First-principles data

- interstitial F in amorphous In-Ga-Zn oxide (In:Ga:Zn = 3:1:1), mean over 5 sites with 3 In around the defect's anion, Fermi level at the conduction band minimum, against ½F2: hybrid DFT (HSE06) (remark: a learned potential made the glass; not checked against measurements) energy required to form the defect in charge state -1 -2.91 eV